{"formula": "monoclinic HfO2", "sg": "P21/c", "case": "Rh on Hf's site, net spin 0 μB at charge -1 and 1 μB at charge -2", "xc": "DD-r2SCAN", "remark": "such values missed their lab check", "relaxation energy (charge -1, from the geometry of charge -2) [eV]": 1.46, "Huang Rhys factor (charge -1, from the geometry of charge -2)": 32, "effective phonon energy (charge -1, along the -1/-2 configuration coordinate) [meV]": 42, "relaxation energy (charge -2, from the geometry of charge -1) [eV]": 1.35, "Huang Rhys factor (charge -2, from the geometry of charge -1)": 34, "effective phonon energy (charge -2, along the -1/-2 configuration coordinate) [meV]": 35}